PBEsol ΔSCF on r2SCAN+rVV10 geometries run on clean AlN(101̄0) surface, surface Al atom (bonded to 4 N, and to Al of the adsorbate; 1.1 Å below the adsorbate-free surface's top heavy atom) beside intact adsorbed AlCl3, at a coverage of 1.08/nm² (remark: its lab check passed, but had no case like this; its calibration, in a metal, may not carry over; at best metastable, as a reacted form is lower) finished: Al 2p3/2 core-electron binding energy (CEBE) from the adsorbate-free substrate's vacuum level on a scale anchored to one measured line = 77.53 eV
HSE06 ΔSCF on r2SCAN+rVV10 geometries run on hydroxyl-terminated α-Al₂O₃(0001) at a bridging OH coverage of 15.3 nm⁻², Al atom (bonded to C, and to 2 O of the surface) of intact adsorbed AlMe, at a coverage of 0.73/nm² (remark: its lab check passed, but had no case like this; its calibration, in a metal, may not carry over; at best metastable, as a reacted form is lower; a bond of the surface opens) finished: Al 2p3/2 core-electron binding energy (CEBE) from the adsorbate-free substrate's vacuum level on a scale anchored to one measured line = 75.98 eV
RPBE ΔSCF on r2SCAN+rVV10 geometries run on bare NiAl(110), surface Al atom (bonded to 6 Ni and 2 Al, and to N of the adsorbate; 0.4 Å above the adsorbate-free surface's top heavy atom) beside intact adsorbed Sn(NMe2)4, coverage 1.08 per nm² (remark: its lab check passed, but had no case like this; partly dissociated, with a bond stretched by over 18%; its calibration, in a metal, may not carry over) finished: Fermi-referenced Al 2p3/2 XPS binding energy calibrated to a single measured peak = 72.72 eV